At the DFT-PBEsol level, an isolated Co adatom on 2 ML of pseudomorphic Co on Cu(111) (remark: the same calculation in r2SCAN+rVV10 missed its lab check on metal adatoms; the added element's arrangement is assumed) shows an adsorption energy from the free atom (negative if bound) of -4.599 eV. According to RPBE, a single Ru adatom on Ni-substituted W(110) (Ni in 1/4 of the top layer) (remark: the same calculation in r2SCAN+rVV10 missed its lab check on metal adatoms; the added element's arrangement is assumed) has an adsorption energy from the free atom (negative if bound) of -6.149 eV.